Relaxed structures from a DFT study of the Se vacancy at the I2 stacking fault on (0001) in CdSe (P63mc)

They can include metastable forms, forms that only their symmetry keeps from distorting, and reference structures, such as a clean host or a free molecule. Many lattices were held, and may come from another functional. Learned potentials proposed many of the starting structures, and made any amorphous part.

A periodic cell with the fault and a point defect at one site (96 Cd and 95 Se atoms), relaxed in r2SCAN:
191
Lattice="13.0401 -7.5287 0 0 15.0574 0 -2.1733 -1.2548 28.355" pbc="T T T"
Cd 6.519 -3.75 0.011
Cd 10.87 -3.76 0.019
Cd 4.348 0.009 0
Cd 8.694 0.013 0.012
Cd 13.037 0.01 0.005
Cd 2.175 3.775 0.004
Cd 6.518 3.769 0.023
Cd 10.872 3.774 0.02
Cd 4.349 7.538 0.008
Cd 8.701 7.543 0.018
Cd 2.173 11.31 0.019
Se 6.51 -3.732 2.682
Se 10.869 -3.749 2.688
Se 0.002 0.025 2.663
Se 4.345 0.026 2.668
Se 8.682 0.031 2.682
Se 2.174 3.789 2.671
Se 6.517 3.781 2.691
Se 10.878 3.795 2.688
Se -0.006 7.548 2.673
Se 4.351 7.548 2.676
Se 8.707 7.559 2.686
Se 2.174 11.331 2.691
Cd 2.172 8.809 3.543
Cd 10.887 -6.255 3.596
Cd 4.345 -2.468 3.595
Cd 8.694 -2.484 3.56
Cd 2.172 1.279 3.555
Cd 6.504 1.273 3.595
Cd 10.863 1.28 3.561
Cd 0.004 5.04 3.576
Cd 4.342 5.04 3.579
Cd 8.693 5.045 3.562
Cd 6.525 8.812 3.558
Cd 0.004 12.591 3.596
Se 8.699 -2.476 6.227
Se 2.173 1.297 6.22
Se 10.856 1.292 6.228
Se 0.012 5.047 6.243
Se 4.335 5.047 6.245
Se 8.687 5.053 6.229
Se 2.173 8.821 6.211
Se 6.53 8.82 6.225
Se 10.91 -6.258 6.266
Se 4.346 -2.427 6.268
Se 6.477 1.27 6.266
Se 0.001 12.632 6.269
Cd 6.516 -3.724 7.102
Cd 10.869 -3.735 7.12
Cd 8.677 0.037 7.112
Cd 6.517 3.792 7.12
Cd 10.87 3.805 7.104
Cd -0.003 7.566 7.098
Cd 4.349 7.567 7.098
Cd 8.709 7.566 7.111
Cd 2.173 11.33 7.089
Cd 0.056 0.074 7.247
Cd 4.291 0.073 7.247
Cd 2.173 3.777 7.163
Se 6.505 -3.712 9.769
Se 10.876 -3.741 9.78
Se 8.66 0.045 9.78
Se 2.173 3.743 9.828
Se 6.511 3.786 9.78
Se 10.881 3.817 9.771
Se -0.012 7.575 9.764
Se 4.358 7.576 9.764
Se 8.727 7.573 9.779
Se 2.173 11.317 9.757
Se 0.164 0.134 9.931
Se 4.181 0.134 9.931
Cd 8.703 -2.477 10.626
Cd 4.323 -2.427 10.585
Cd 10.85 1.298 10.637
Cd 0.019 5.065 10.634
Cd 4.327 5.065 10.632
Cd 8.681 5.051 10.627
Cd 2.172 8.809 10.644
Cd 6.537 8.827 10.636
Cd 0.023 12.631 10.586
Cd 10.914 -6.263 10.673
Cd 6.471 1.264 10.674
Cd 2.171 1.456 11.325
Se 11.107 -6.221 13.329
Se 4.408 -2.552 13.272
Se 8.681 -2.526 13.292
Se 10.774 1.21 13.301
Se 6.279 1.308 13.329
Se 4.305 4.949 13.289
Se 0.042 4.951 13.291
Se 8.706 5.003 13.292
Se 6.613 8.738 13.3
Se 2.173 8.81 13.308
Se -0.059 12.506 13.273
Cd 0.603 2.336 13.866
Cd 3.738 2.336 13.866
Cd 8.832 -5.051 14.148
Cd 10.896 -1.329 14.148
Cd 8.553 2.478 14.148
Cd 6.49 6.199 14.149
Cd 2.175 6.282 14.142
Cd 6.546 -1.191 14.17
Cd 10.842 6.336 14.17
Cd -0.081 9.969 14.158
Cd 4.427 9.969 14.156
Cd 2.175 -1.835 14.356
Se 0.088 2.45 16.597
Se 4.261 2.451 16.594
Se 8.727 -5.064 16.812
Se 6.528 -1.288 16.827
Se 10.887 -1.298 16.813
Se 8.66 2.464 16.812
Se 2.174 6.237 16.816
Se 6.499 6.231 16.813
Se 10.859 6.24 16.827
Se -0.008 10.016 16.824
Se 4.355 10.016 16.823
Se 2.175 -1.283 16.885
Cd 10.966 -3.844 17.598
Cd 6.423 3.686 17.599
Cd 6.55 -3.806 17.694
Cd -0.034 0.032 17.672
Cd 4.383 0.035 17.674
Cd 8.713 -0.047 17.702
Cd 2.175 3.702 17.677
Cd 10.836 3.723 17.695
Cd 0.012 7.496 17.7
Cd 4.334 7.497 17.701
Cd 8.674 7.482 17.702
Cd 2.174 11.233 17.756
Se 10.894 -3.803 20.289
Se -0.002 -0.013 20.339
Se 4.349 -0.013 20.341
Se 2.175 3.739 20.341
Se 6.493 3.725 20.289
Se 6.532 -3.789 20.361
Se 8.702 -0.028 20.367
Se 10.855 3.739 20.362
Se 0.001 7.504 20.366
Se 4.347 7.507 20.368
Se 8.684 7.5 20.366
Se 2.175 11.262 20.403
Cd 8.722 -5.036 21.225
Cd 2.173 -1.263 21.233
Cd 6.519 -1.276 21.239
Cd 10.874 -1.306 21.231
Cd 0.005 2.491 21.249
Cd 8.665 2.493 21.228
Cd 2.175 6.247 21.245
Cd 6.512 6.221 21.231
Cd 10.868 6.253 21.237
Cd 4.344 2.491 21.253
Cd -0.019 10.008 21.26
Cd 4.368 10.01 21.266
Se 8.701 -5.025 23.897
Se 2.175 -1.261 23.903
Se 6.518 -1.265 23.908
Se 10.866 -1.27 23.903
Se 0.002 2.503 23.912
Se 4.35 2.503 23.916
Se 8.683 2.503 23.901
Se 2.174 6.264 23.914
Se 6.52 6.254 23.903
Se 10.87 6.265 23.906
Se -0.005 10.026 23.924
Se 4.354 10.028 23.93
Cd 6.532 -3.772 24.809
Cd 10.867 -3.774 24.807
Cd 0.002 -0.009 24.798
Cd 4.347 -0.009 24.801
Cd 8.693 -0.007 24.793
Cd 2.176 3.756 24.806
Cd 6.521 3.755 24.824
Cd 10.857 3.755 24.797
Cd -0.003 7.513 24.807
Cd 4.353 7.513 24.807
Cd 8.691 7.521 24.786
Cd 2.173 11.286 24.798
Se 6.526 -3.755 27.479
Se 10.865 -3.756 27.473
Se 0 0.01 27.466
Se 4.348 0.01 27.469
Se 8.692 0.013 27.466
Se 2.177 3.773 27.473
Se 6.52 3.773 27.49
Se 10.866 3.772 27.467
Se 0 7.542 27.478
Se 4.351 7.538 27.477
Se 8.692 7.54 27.458
Se 2.172 11.301 27.468
Cd 10.863 -8.773 28.349

A periodic cell with the fault and a point defect at one site (96 Cd and 95 Se atoms), relaxed in r2SCAN:
191
Lattice="13.0401 -7.5287 0 0 15.0574 0 -2.1733 -1.2548 28.355" pbc="T T T"
Cd 8.705 0.002 0.001
Cd 10.881 3.76 -0.001
Cd 4.356 7.534 0.001
Cd 8.7 7.539 -0.001
Se 6.518 -3.768 2.658
Se 10.86 -3.76 2.66
Se 0.003 0 2.655
Se 4.34 -0.004 2.662
Se 8.686 -0.004 2.666
Se 2.168 3.758 2.662
Se 6.514 3.759 2.66
Se 10.864 3.757 2.668
Se -0.003 7.526 2.659
Se 4.341 7.521 2.666
Se 8.687 7.528 2.668
Se 2.175 11.282 2.66
Cd 10.868 -6.273 3.543
Cd 0.002 12.547 3.543
Cd 4.344 -2.514 3.554
Cd 8.686 -2.511 3.566
Cd 10.861 1.244 3.56
Cd 2.17 1.251 3.565
Cd 6.512 1.251 3.556
Cd -0.004 5.017 3.554
Cd 4.341 5.012 3.556
Cd 8.686 5.013 3.551
Cd 2.17 8.775 3.566
Cd 6.509 8.781 3.559
Se 10.856 -6.282 6.214
Se 4.327 -2.514 6.222
Se 8.67 -2.507 6.235
Se 2.157 1.245 6.231
Se 6.495 1.247 6.224
Se 10.834 1.231 6.228
Se -0.013 5.004 6.223
Se 4.327 5.002 6.224
Se 8.661 5 6.219
Se 2.164 8.763 6.235
Se 6.483 8.767 6.228
Se -0.013 12.543 6.214
Cd 6.497 -3.777 7.107
Cd 10.845 -3.771 7.108
Cd -0.016 -0.008 7.125
Cd 4.329 -0.007 7.128
Cd 6.489 3.747 7.135
Cd 2.159 3.753 7.129
Cd 10.85 3.753 7.079
Cd -0.022 7.515 7.107
Cd 8.674 7.52 7.079
Cd 2.155 11.278 7.108
Cd 8.652 0 7.153
Cd 4.325 7.493 7.153
Se 10.842 3.749 9.747
Se 8.666 7.518 9.746
Se 6.485 -3.792 9.771
Se 10.824 -3.765 9.774
Se -0.008 -0.002 9.794
Se 4.317 -0.017 9.796
Se 8.6 0.021 9.827
Se 2.142 3.75 9.796
Se 6.478 3.742 9.806
Se 4.316 7.44 9.827
Se -0.043 7.515 9.772
Se 2.15 11.259 9.774
Cd 10.835 -6.284 10.634
Cd 10.82 1.243 10.642
Cd 8.67 5.008 10.618
Cd 6.485 8.752 10.642
Cd -0.026 12.529 10.634
Cd 4.316 -2.533 10.665
Cd 8.645 -2.51 10.652
Cd 2.167 1.253 10.712
Cd -0.037 5.007 10.665
Cd 2.147 8.745 10.653
Cd 6.423 1.268 10.794
Cd 4.308 4.932 10.794
Se 10.816 -6.284 13.3
Se 4.321 -2.516 13.321
Se 8.632 -2.505 13.319
Se 10.808 1.247 13.308
Se -0.02 5.003 13.321
Se 8.666 5.006 13.283
Se 2.145 8.731 13.319
Se 6.482 8.739 13.308
Se -0.036 12.512 13.3
Se 2.188 1.266 13.377
Se 6.316 1.328 13.478
Se 4.306 4.809 13.478
Cd 8.602 2.491 14.131
Cd 6.457 6.207 14.131
Cd 8.643 -5.027 14.181
Cd 2.121 -1.264 14.175
Cd 10.836 -1.276 14.161
Cd 6.485 -1.221 14.223
Cd -0.036 2.472 14.175
Cd 2.183 6.229 14.224
Cd 10.839 6.26 14.169
Cd -0.033 10.002 14.182
Cd 4.311 10.026 14.161
Cd 4.168 2.408 14.878
Se 8.68 -4.914 16.845
Se 2.209 -1.191 16.831
Se 10.864 -1.231 16.828
Se 0.072 2.512 16.831
Se 8.751 2.487 16.816
Se 6.528 6.339 16.816
Se 10.833 6.256 16.834
Se 0.083 9.977 16.845
Se 4.365 10.026 16.828
Se 6.353 -1.077 16.878
Se 2.242 6.043 16.878
Cd 4.189 0.603 17.413
Cd 2.616 3.329 17.412
Cd 10.938 -3.743 17.695
Cd 6.467 -3.635 17.7
Cd -0.018 -0.009 17.661
Cd 8.648 -0.041 17.717
Cd 10.965 3.728 17.7
Cd 0.084 7.42 17.699
Cd 4.287 7.513 17.717
Cd 8.71 7.634 17.7
Cd 2.227 11.347 17.695
Cd 7.014 4.052 17.923
Se 4.36 0.097 20.145
Se 2.264 3.727 20.145
Se 0.012 0.007 20.335
Se 10.913 -3.758 20.36
Se 6.537 -3.72 20.364
Se 8.721 0.013 20.376
Se 10.899 3.773 20.366
Se 0.046 7.521 20.364
Se 4.372 7.547 20.376
Se 8.717 7.553 20.367
Se 2.202 11.331 20.36
Se 6.535 3.774 20.451
Cd 8.72 -4.982 21.238
Cd 10.901 -1.252 21.242
Cd 2.244 -1.182 21.156
Cd 6.477 -1.179 21.17
Cd 0.098 2.534 21.156
Cd 2.217 6.199 21.17
Cd 0.045 10.043 21.237
Cd 4.367 10.068 21.242
Cd 4.296 2.48 21.284
Cd 8.747 2.509 21.283
Cd 6.546 6.321 21.283
Cd 10.895 6.29 21.252
Se 2.21 -1.23 23.843
Se 0.041 2.527 23.843
Se 8.716 -4.998 23.905
Se 6.519 -1.23 23.854
Se 10.887 -1.244 23.908
Se 4.372 2.523 23.925
Se 8.724 2.517 23.938
Se 2.195 6.258 23.854
Se 6.543 6.295 23.938
Se 10.89 6.286 23.916
Se 0.03 10.046 23.905
Se 4.367 10.048 23.908
Cd 10.911 -3.762 24.772
Cd 6.537 -3.733 24.775
Cd 0.042 0.023 24.755
Cd 4.362 0.003 24.802
Cd 8.696 -0.009 24.786
Cd 2.185 3.774 24.802
Cd 6.551 3.781 24.806
Cd 10.906 3.775 24.806
Cd 0.037 7.527 24.774
Cd 4.342 7.533 24.785
Cd 8.723 7.556 24.806
Cd 2.198 11.328 24.772
Se 6.531 -3.754 27.446
Se 10.886 -3.764 27.445
Se 0.017 0.007 27.43
Se 0.016 7.53 27.446
Se 2.186 11.305 27.445
Se 4.357 0.002 27.464
Se 8.703 -0.003 27.456
Se 2.182 3.769 27.463
Se 6.534 3.77 27.471
Se 10.883 3.767 27.471
Se 4.351 7.534 27.455
Se 8.705 7.538 27.471
Cd 4.358 -5.009 28.341
Cd 8.706 -5.003 28.345
Cd -2.151 -1.244 28.34
Cd 4.357 2.513 28.348
Cd -2.157 6.274 28.341
Cd 0.022 10.037 28.345
Cd 2.178 -1.248 28.35
Cd 0.011 2.505 28.35

A periodic cell with the fault and a point defect at one site (96 Cd and 95 Se atoms), relaxed in r2SCAN:
191
Lattice="13.0401 -7.5287 0 0 15.0574 0 -2.1733 -1.2548 28.355" pbc="T T T"
Cd 6.521 -3.739 0.012
Cd 10.869 -3.749 0.031
Cd 0.001 0.026 0.012
Cd 4.335 0.03 0.04
Cd 8.694 0.031 0.014
Cd 2.174 3.78 0.034
Cd 6.524 3.789 0.015
Cd 0.001 7.561 0
Cd 4.352 7.562 0.01
Cd 8.709 7.561 0.04
Cd 10.887 3.805 0.065
Cd 2.157 11.335 0.063
Se 10.866 -3.756 2.698
Se 6.512 -3.732 2.679
Se 0 0.034 2.679
Se 4.313 0.047 2.709
Se 8.69 0.043 2.681
Se 2.173 3.773 2.701
Se 6.529 3.797 2.682
Se 10.915 3.828 2.739
Se -0.001 7.568 2.668
Se 4.35 7.572 2.678
Se 8.726 7.576 2.709
Se 2.126 11.358 2.739
Cd 8.694 -2.475 3.544
Cd -0.001 5.059 3.543
Cd 4.346 5.055 3.544
Cd 4.341 -2.474 3.567
Cd 6.505 1.284 3.567
Cd 10.868 1.295 3.561
Cd 8.701 5.055 3.568
Cd 2.171 8.825 3.558
Cd 6.534 8.813 3.567
Cd 10.908 -6.253 3.652
Cd 2.131 1.276 3.652
Cd 0.001 12.658 3.741
Se 4.34 -2.48 6.232
Se 8.693 -2.47 6.209
Se 6.485 1.274 6.233
Se 10.867 1.306 6.23
Se 8.695 5.048 6.233
Se -0.003 5.063 6.204
Se 4.341 5.059 6.209
Se 2.169 8.834 6.227
Se 6.55 8.803 6.233
Se 10.955 -6.272 6.323
Se 2.079 1.257 6.324
Se -0.002 12.819 6.43
Cd 6.523 -3.734 7.085
Cd 10.863 -3.725 7.092
Cd 4.303 0.031 7.129
Cd 8.681 0.041 7.093
Cd 2.171 3.803 7.093
Cd 6.511 3.794 7.084
Cd 10.919 3.833 7.054
Cd -0.002 7.559 7.098
Cd 4.353 7.57 7.092
Cd 8.731 7.559 7.129
Cd 2.117 11.361 7.053
Cd -0.003 0.253 7.784
Se 10.909 -3.821 9.749
Se 2.127 3.709 9.749
Se 10.801 3.726 9.74
Se 2.238 11.254 9.739
Se 6.512 -3.781 9.751
Se 4.1 0.046 9.782
Se 8.599 -0.042 9.758
Se 6.524 3.748 9.751
Se 4.437 7.487 9.757
Se -0.001 7.567 9.765
Se 8.935 7.574 9.781
Cd 11.467 -6.436 10.31
Cd 1.567 1.094 10.308
Cd 8.722 -2.576 10.609
Cd 4.379 -2.448 10.63
Cd 6.375 1.22 10.599
Cd 10.784 1.19 10.619
Cd -0.002 5.043 10.601
Cd 4.314 4.952 10.61
Cd 8.658 5.08 10.629
Cd 2.253 8.718 10.619
Cd 6.66 8.748 10.6
Cd 0 11.968 10.814
Se 10.952 -6.336 13.044
Se 2.084 1.192 13.043
Se 8.715 -2.554 13.274
Se 4.359 -2.545 13.287
Se 6.483 1.206 13.263
Se 10.856 1.229 13.284
Se -0.001 4.98 13.275
Se 4.322 4.974 13.274
Se 8.68 4.984 13.286
Se 6.555 8.734 13.264
Se 2.181 8.756 13.285
Se 0 12.517 13.345
Cd 8.792 -5.102 14.049
Cd 4.245 2.425 14.047
Cd 2.21 -1.223 14.123
Cd -0.001 2.441 14.126
Cd 8.659 2.465 14.148
Cd 10.83 6.305 14.122
Cd 4.379 9.993 14.148
Cd 6.542 -1.301 14.161
Cd 10.881 -1.29 14.162
Cd 2.157 6.238 14.163
Cd 6.496 6.226 14.161
Cd -0.001 9.975 14.21
Se 8.725 -5.064 16.74
Se 4.314 2.463 16.738
Se 2.174 -1.27 16.789
Se 6.528 -1.285 16.824
Se 10.87 -1.278 16.827
Se 0 2.48 16.788
Se 8.678 2.482 16.814
Se 2.171 6.249 16.829
Se 6.51 6.243 16.824
Se 10.867 6.259 16.789
Se 4.363 10.011 16.813
Se 0 10.01 16.857
Cd 6.56 -3.809 17.676
Cd 10.865 -3.798 17.691
Cd 0.001 -0.022 17.695
Cd 4.348 -0.022 17.697
Cd 8.697 -0.025 17.714
Cd 2.176 3.729 17.693
Cd 6.478 3.718 17.673
Cd 10.848 3.752 17.691
Cd 0 7.492 17.735
Cd 4.343 7.505 17.715
Cd 8.691 7.507 17.692
Cd 2.193 11.28 17.691
Se 6.507 3.746 20.347
Se 6.531 -3.78 20.351
Se 10.868 -3.774 20.361
Se 0.003 -0.011 20.362
Se 4.351 -0.008 20.365
Se 8.698 -0.011 20.38
Se 2.178 3.751 20.363
Se 10.863 3.757 20.361
Se 0.001 7.516 20.397
Se 4.345 7.521 20.381
Se 8.692 7.52 20.359
Se 2.182 11.287 20.361
Cd 8.684 2.506 21.249
Cd 6.521 6.254 21.245
Cd 10.866 6.267 21.249
Cd 8.699 -5.03 21.259
Cd 2.178 -1.264 21.255
Cd 6.522 -1.272 21.252
Cd 10.865 -1.271 21.278
Cd 0.002 2.5 21.251
Cd 4.346 2.497 21.274
Cd 2.178 6.256 21.273
Cd 0.003 10.039 21.251
Cd 4.356 10.035 21.26
Se 8.696 -5.007 23.926
Se 2.176 -1.248 23.924
Se 6.522 -1.245 23.924
Se 10.868 -1.245 23.946
Se 0.002 2.522 23.921
Se 4.353 2.522 23.941
Se 8.692 2.524 23.92
Se 2.175 6.283 23.94
Se 6.523 6.277 23.917
Se 10.87 6.285 23.917
Se 0.004 10.054 23.921
Se 4.346 10.054 23.931
Cd 6.523 -3.752 24.822
Cd 10.87 -3.759 24.828
Cd 0.003 0.013 24.807
Cd 4.347 0.008 24.819
Cd 8.691 0.019 24.822
Cd 2.173 3.772 24.827
Cd 6.529 3.778 24.84
Cd 10.868 3.775 24.808
Cd 4.357 7.54 24.813
Cd 8.694 7.537 24.805
Cd 0.003 7.55 24.825
Cd 2.171 11.306 24.835
Se 6.527 -3.738 27.49
Se 10.869 -3.743 27.495
Se -0.001 0.025 27.476
Se 4.338 0.021 27.488
Se 8.691 0.046 27.493
Se 2.17 3.789 27.494
Se 6.534 3.791 27.509
Se 10.868 3.793 27.478
Se 0.004 7.575 27.495
Se 4.361 7.551 27.483
Se 8.698 7.554 27.474
Se 2.163 11.319 27.505

A periodic cell with the fault and a point defect at one site (96 Cd and 95 Se atoms), relaxed in r2SCAN:
191
Lattice="13.0401 -7.5287 0 0 15.0574 0 -2.1733 -1.2548 28.355" pbc="T T T"
Cd 6.552 -3.781 0.004
Cd 8.736 -0.01 0.008
Cd 2.182 3.714 0.044
Cd 10.917 3.784 0.046
Cd 4.378 7.498 0.007
Cd 2.207 11.27 -0.001
Cd 0.233 -0.133 0.699
Se 10.866 -3.697 2.649
Se 8.634 7.5 2.648
Se 6.565 -3.788 2.669
Se 4.285 -0.007 2.655
Se 8.711 0.107 2.672
Se 2.095 3.531 2.696
Se 6.52 3.784 2.658
Se 11.032 3.954 2.699
Se -0.017 7.522 2.658
Se 4.264 7.464 2.671
Se 2.149 11.353 2.656
Cd 1.744 0.812 3.23
Cd 0.17 13.148 3.229
Cd 4.376 -2.525 3.487
Cd 8.687 -2.402 3.527
Cd 6.452 1.272 3.522
Cd 10.922 1.394 3.519
Cd 4.256 4.906 3.518
Cd 0.062 5.008 3.547
Cd 8.734 4.975 3.546
Cd 6.423 8.74 3.528
Cd 2.125 8.836 3.521
Cd 10.363 -5.983 3.748
Se 2.084 1.222 5.963
Se -0.014 12.646 5.964
Se 4.334 -2.5 6.161
Se 8.67 -2.482 6.194
Se 6.472 1.262 6.186
Se 10.85 1.302 6.184
Se -0.025 5.041 6.205
Se 4.299 5.013 6.183
Se 8.664 5.033 6.204
Se 2.145 8.823 6.185
Se 6.487 8.794 6.194
Se 10.849 -6.261 6.277
Cd 4.245 0.027 6.981
Cd 2.131 3.692 6.995
Cd 10.911 3.841 6.993
Cd 2.102 11.37 6.98
Cd 6.491 -3.745 7.076
Cd 10.84 -3.714 7.111
Cd 0.049 -0.025 7.097
Cd 8.668 0.041 7.063
Cd 6.482 3.768 7.066
Cd 4.301 7.534 7.063
Cd 8.64 7.531 7.111
Cd -0.021 7.563 7.067
Se 6.494 -3.748 9.741
Se -0.026 0.017 9.742
Se 4.302 0.019 9.669
Se 8.67 0.025 9.73
Se 2.151 3.751 9.679
Se 6.498 3.776 9.732
Se 10.867 3.79 9.677
Se -0.021 7.542 9.733
Se 4.315 7.537 9.731
Se 2.135 11.32 9.667
Se 10.842 -3.74 9.765
Se 8.66 7.54 9.765
Cd 10.837 -6.255 10.627
Cd 4.302 -2.485 10.58
Cd 8.66 -2.48 10.628
Cd 2.158 1.266 10.625
Cd 6.473 1.258 10.593
Cd 10.849 1.288 10.598
Cd 0.005 5.028 10.606
Cd 4.309 5.018 10.597
Cd 8.689 5.011 10.602
Cd 2.149 8.822 10.594
Cd 6.479 8.799 10.629
Cd -0.018 12.557 10.62
Se 10.856 -6.267 13.29
Se 4.329 -2.502 13.255
Se 8.678 -2.497 13.292
Se 2.162 1.264 13.286
Se 6.497 1.255 13.265
Se 10.853 1.265 13.269
Se -0.002 5.03 13.275
Se 4.328 5.022 13.268
Se 8.683 5.016 13.27
Se 2.163 8.8 13.266
Se 6.503 8.792 13.293
Se -0.013 12.555 13.281
Cd 8.68 -5.01 14.172
Cd 2.165 -1.25 14.166
Cd 6.495 -1.25 14.171
Cd 10.862 -1.246 14.163
Cd -0.011 2.524 14.173
Cd 4.338 2.519 14.176
Cd 8.671 2.506 14.16
Cd 2.167 6.293 14.167
Cd 6.506 6.272 14.155
Cd 10.849 6.276 14.168
Cd -0.013 10.042 14.164
Cd 4.33 10.055 14.177
Se 8.699 -5.021 16.839
Se 2.179 -1.259 16.833
Se 6.52 -1.26 16.839
Se 10.873 -1.261 16.835
Se 0.001 2.512 16.839
Se 4.356 2.51 16.844
Se 8.69 2.506 16.828
Se 2.182 6.276 16.835
Se 6.525 6.266 16.826
Se 10.869 6.27 16.833
Se 0.005 10.035 16.831
Se 4.351 10.038 16.845
Cd 6.53 -3.77 17.741
Cd 10.869 -3.768 17.748
Cd 0.005 -0.003 17.72
Cd 4.348 -0.002 17.734
Cd 8.699 -0.003 17.723
Cd 2.177 3.763 17.728
Cd 6.529 3.766 17.748
Cd 10.868 3.756 17.717
Cd 0.006 7.527 17.729
Cd 4.361 7.523 17.734
Cd 8.694 7.525 17.723
Cd 2.174 11.292 17.737
Se 6.556 -3.783 20.409
Se 10.88 -3.785 20.417
Se 0.017 -0.014 20.389
Se 4.362 -0.015 20.402
Se 8.715 0 20.393
Se 2.184 3.746 20.397
Se 6.546 3.764 20.417
Se 10.886 3.754 20.386
Se 0.021 7.522 20.398
Se 4.382 7.506 20.404
Se 8.712 7.516 20.392
Se 2.188 11.284 20.405
Cd 8.717 -5.053 21.331
Cd 2.184 -1.262 21.3
Cd 6.546 -1.266 21.276
Cd 10.885 -1.267 21.279
Cd 0.017 2.485 21.304
Cd 4.367 2.501 21.278
Cd 8.723 2.505 21.305
Cd 2.197 6.259 21.275
Cd 6.56 6.27 21.334
Cd 10.884 6.262 21.277
Cd 0.01 10.032 21.298
Cd 4.368 10.024 21.268
Se 6.559 -1.273 23.944
Se 10.89 -1.277 23.946
Se 4.379 2.502 23.945
Se 2.209 6.25 23.942
Se 10.895 6.256 23.945
Se 4.38 10.02 23.935
Se 8.726 -5.091 24.005
Se 2.18 -1.259 23.967
Se 0.023 2.459 23.973
Se 8.749 2.514 23.974
Se 6.598 6.283 24.007
Se 0.007 10.034 23.966
Cd 6.555 -3.785 24.824
Cd 10.895 -3.786 24.834
Cd 4.378 -0.017 24.808
Cd 8.726 -0.002 24.834
Cd 2.191 3.737 24.831
Cd 6.554 3.751 24.836
Cd 0.031 7.511 24.811
Cd 4.381 7.51 24.824
Cd 2.206 11.273 24.813
Cd -0.005 -0.045 24.915
Cd 10.904 3.789 24.917
Cd 8.789 7.475 25.007
Se 6.566 -3.788 27.494
Se 10.891 -3.786 27.499
Se 4.384 -0.02 27.474
Se 8.728 0.02 27.5
Se 2.175 3.726 27.497
Se 6.553 3.755 27.501
Se 0.037 7.508 27.475
Se 4.392 7.503 27.494
Se 2.212 11.271 27.473
Se -0.041 -0.077 27.588
Se 10.915 3.84 27.588
Se 8.937 7.389 27.696
Cd 8.725 -5.104 28.316
Cd 4.372 2.492 28.347
Cd -2.145 6.262 28.348
Cd 6.61 6.29 28.315
Cd 2.211 -1.27 28.352
